We ran LDA on LiScTe2 [Pnnm] and found that its theoretical band gap is 0.4 eV.
We ran optB88-vdW on Ba6Zn2GaIn3 [Immm] and found that its mean density of states in a window of roughly ±0.4 eV centred on EF is 0.757 states/eV per atom.
When Zr3Ti3CoSeS [P-6] is calculated with r2SCAN, the mean density of states in a window of roughly ±0.2 eV centred on EF is 0.634 states/eV per atom, the GH is 81.09 GPa, the Hill Young's modulus EH is 204.9 GPa, the single-crystal elastic constant C11 is 235.1 GPa, the single-crystal elastic constant C12 is 87.66 GPa and the single-crystal elastic constant C13 is 104.0 GPa.
When CrAu4 [C2/m] is calculated with r2SCAN, the net magnetic moment μ is 0.0 μ_B/atom.